At the ωB97M-V/C-PCM//B3LYP-D4 level, the aqueous cleavage of the Si-O bond of Si(OH)3-OSiH3 (a cluster model of SiO2) by NH3 (3 further explicit waters, etchant at 1 mol/L, associative path) (remark: this method missed its lab check) shows a reactant-complex free energy at 25 °C, referenced to the free reactants of 30.0 kJ mol⁻¹, an activation free energy from the separated reactants to the first transition state (Si–N bond formation) at 25 °C of 50.8 kJ mol⁻¹, a free energy of the adduct intermediate relative to the isolated reactants at 25 °C of 45.0 kJ mol⁻¹, a Gibbs energy of the Si–O cleavage transition state (TS2) at 25 °C measured from the reactants at infinite separation of 115.0 kJ mol⁻¹ and a ΔG_PC relative to isolated reactants (T = 25 °C) of 82.8 kJ mol⁻¹.

According to ωB97M-V/C-PCM//B3LYP-D4, Si-N hydrolysis in Si(NHSiH₃)₂F-NHSiH₃ (SiN cluster model, aqueous, F⁻-assisted) (3 further explicit waters, etchant at 1 mol/L, associative path) (remark: this method missed its lab check) has a reactant-complex free energy at 25 °C, referenced to the free reactants of 29.7 kJ mol⁻¹, a Gibbs free energy difference ΔG at 25 °C of transition state 1 (Si-O formation accompanied by H transfer) with respect to the sum of the isolated reactants of 62.7 kJ mol⁻¹, a Gibbs energy change from the separated reactants to the first intermediate (adduct) at 25 °C of 42.4 kJ mol⁻¹, a TS2 free energy vs. free reactants (2 H transfers, 25 °C) of 61.1 kJ mol⁻¹, a relative Gibbs energy of the adduct INT2 (25 °C, separated reactants as zero) of 25.9 kJ mol⁻¹ and a ΔG_PC relative to isolated reactants (T = 25 °C) of -4.5 kJ mol⁻¹.

At the LC-ωPBE-D3(BJ)/SMD//B3LYP-D4 level, the aqueous oxidation of the Ge-H bond of GeH2(GeH3)-H (a cluster model of germanium) by H2O2 (3 further explicit waters, etchant at 1 mol/L, one-step oxidation) (remark: this method missed its lab check) shows a reactant-complex free energy at 25 °C, referenced to the free reactants of 27.9 kJ mol⁻¹, a Gibbs free energy of activation relative to the separated reactants at 25 °C (Ge–O and H–O forming, Ge–H and O–O breaking, 4 H transferred) of 191.4 kJ mol⁻¹ and a ΔG_PC relative to isolated reactants (T = 25 °C) of -337.2 kJ mol⁻¹.

According to r²SCAN-D4/SMD//B3LYP-D4, the aqueous cleavage of the Si-O bond of Si(OSiH3)2F-OSiH3 (a cluster model of SiO2) by water (helped by H2SO4) (3 further explicit waters, etchant at 1 mol/L, its parts already together, associative path) (remark: this method missed its lab check) has a reactant-complex free energy at 25 °C, referenced to the free reactants of 30.4 kJ mol⁻¹, an activation free energy from the separated reactants to the first transition state (Si–O bond formation) at 25 °C of 65.5 kJ mol⁻¹, a Gibbs energy change from the separated reactants to the first intermediate (adduct) at 25 °C of 58.2 kJ mol⁻¹, a TS2 free energy vs. free reactants (2 H transfers, 25 °C) of 67.1 kJ mol⁻¹, a relative Gibbs energy of the adduct INT2 (25 °C, separated reactants as zero) of 64.2 kJ mol⁻¹ and a ΔG(TS3, Si–O cleavage) vs. separated reactants at 25 °C of 68.1 kJ mol⁻¹.